Simulation summary

| Crystal | Case | Functional | Remark | Result |
|---|---|---|---|---|
| antipolar Pbca-HfO$_{2}$ with 6.25% of the host cations replaced by titanium | clamped to the polar phase's (001) plane at -1% biaxial strain, in its own lowest orientation, one quasi-random Hf30Ti2O64 cell | r2SCAN+rVV10 | not checked against measurements | minimum pseudocubic lattice parameter 4.949 angstrom; intermediate axis length of the pseudocubic unit cell 5.053 angstrom; long-axis lattice parameter of the pseudocubic cell 5.170 angstrom |
| two-atom system of uncharged B and Al in free space | lowest electronic state found, the interaction energy over the bare nuclei's repulsion | scalar-relativistic r2SCAN | not checked against measurements | screening function φ(0.07 Å) 0.637; screening function φ(0.1 Å) 0.542; screening function φ(0.125 Å) 0.476; screening function φ(0.15 Å) 0.421; screening function φ(0.2 Å) 0.340; screening function φ(0.25 Å) 0.285 |